First-principles data

GFN1-xTB (tight binding) gives Si$_5$Sn$_3$ (Cmm2, No. 35) (ε_[100] = -2%, uniaxial) a volume of 24 Å³/atom.
DFT-PBE gives NaLiNi2O4 (C2/m) (remark: doubtful) a density of states within about 0.2 eV of the Fermi level of 0.131 states/eV per atom and a spin polarisation near the Fermi level of 91.31 %.
DFT-r2SCAN predicts that RuCo2Si6 (P-3m1) has a density of states within about 0.2 eV of the Fermi level of 0.318 states/eV per atom.
DFT-PBE predicts that HfTi$_2$ (C2/m, No. 12) (ε_[001] = -1.2%, uniaxial) has a lattice constant a of 10.97 Å, a lattice constant b of 3.073 Å, a lattice constant c of 6.985 Å, a density of 7.962 g/cm³, a mean distance to the nearest neighbour of 2.913 Å and a shortest distance from Hf to its first shell of neighbours of 2.966 Å.